Crystal & Symmetry & Theory & Hill shear modulus [GPa] & E_VRH [GPa] & C11 [GPa] & C12 [GPa] & C13 [GPa] & C33 [GPa] \\
\hline
In₄Ga₃P₆As & R3m & PET-OMat-S (machine-learned potential) & 34.69 & 87.66 & 111.0 & 37.53 & 32.13 & 130.4 \\